Task: estimate the harmonic transition-state theory on optB88-vdW//rev-vdW-DF2 result for Ti(NH₃)I₂(ads) → TiI₂(ads) + NH₃(ads) on mixed-terminated (N/Ti) TiN(100) (remark: the same calculation in rev-vdW-DF2 missed its lab check on barriers).
Answer: log10 k_f(200 °C) in s⁻¹ 10.6, log10 k_f(300 °C) in s⁻¹ 10.9, log10 k_f(400 °C) in s⁻¹ 11.1 and log10 of the reverse rate coefficient in s⁻¹ per surface site at 300 °C, for unit coverages of the reacting species 11.3

Task: estimate the harmonic transition-state theory on optB88-vdW//rev-vdW-DF2 result for Co/Si-terminated CoSi(100): SiH₃OC(CH₃)(CHC(CH₃)(O))* -> acac* + SiH₃* (acac: acetylacetonate) (remark: the same calculation in rev-vdW-DF2 missed its lab check on barriers; a lower, chelated state may have been missed; it probably has a faster way to split).
Answer: log10 k_f(200 °C) in s⁻¹ 0.6, log10 k_f(300 °C) in s⁻¹ 2.7 and log10 k_f(400 °C) in s⁻¹ 4.2

Q: What does harmonic transition-state theory on rev-vdW-DF2 give for the surface reaction CHNH₂(ads) → CHNH(ads) + H(ads) on the Mo/N-terminated (001) plane of β-Mo₂N (remark: this method missed its lab check on barriers)?
A: The log10 k_f(200 °C) in s⁻¹ is 6.8, the log10 k_f(300 °C) in s⁻¹ is 7.9, the log10 k_f(400 °C) in s⁻¹ is 8.7 and the log10 of the reverse rate coefficient in s⁻¹ per surface site at 300 °C, for unit coverages of the reacting species is 0.4.

Task: estimate the harmonic transition-state theory on r2SCAN+rVV10//rev-vdW-DF2 result for the reaction Rh(acac)(CO)2* → Rh(CO)2* + acac* on Rh(111) precovered with 23.5 B per nm² (1.57 nm² cell, acac: acetylacetonate) (remark: the same calculation in rev-vdW-DF2 missed its lab check on clean surfaces' barriers; the surface itself rearranges; the layer has a lower arrangement that the search missed; the saddle has no imaginary mode on a rigid slab; the search may have missed a lower arrangement of the layer; the slab's lower magnetic state isn't used; may be too fast, as any rise to the separated fragments isn't counted).
Answer: log10 k_f(200 °C) in s⁻¹ -11.7, log10 k_f(300 °C) in s⁻¹ -7.3 and log10 k_f(400 °C) in s⁻¹ -4.3